DFT results

orthorhombic BeSiN₂(010)/tetragonal HgCdTe₂(100) [zincblende (110)] by r²SCAN+rVV10 => work of separation 0.427 J/m², shortest distance across 2.27 Å, interface dipole 0.519 eV
cubic MgS(100)/orthorhombic BaZnF₄(110) by r²SCAN+rVV10 => work of separation 1.05 J/m², shortest distance across 1.95 Å, interface dipole 0.609 eV
film of monoclinic V₂O₅(001) on tetragonal Rb₂HgO₂(101) by r²SCAN+rVV10 with HSE06 band edges => valence offset (film less substrate) -1.78 eV, conduction offset (film less substrate) -2.34 eV
monolayer MoSi2N4 on TiS2 by r²SCAN+rVV10 with HSE06 band edges (remark: this method failed a lab check: a barrier's change between two contacts, against spectra) => electron barrier 1.94 eV, hole barrier 0.439 eV
interface between Sc₃Si₅ and GaAs(110) by r²SCAN with HSE06 band edges (remark: this method failed a lab check: a barrier's change between two contacts on one III–V crystal; this method failed a lab check: a barrier's change between two nitrides or other such compounds on Si or Ge) => electron barrier 0.396 eV, hole barrier 0.829 eV
CsCl-type TlCl(110)/hexagonal MoTe₂(0001), lattice match 2 by r²SCAN+rVV10 => work of separation 0.355 J/m², shortest distance across 3.69 Å, interface dipole 0.166 eV
orthorhombic Co₂Si(001)/orthorhombic antiperovskite Ba₃GeO(010) by r²SCAN+rVV10 (remark: this method failed a lab check: work of separation) => work of separation 1.56 J/m²
cubic ScB₁₂(100)/orthorhombic GeS(001), lattice match 3 by r²SCAN+rVV10 (remark: this method failed a lab check: work of separation) => work of separation 0.897 J/m²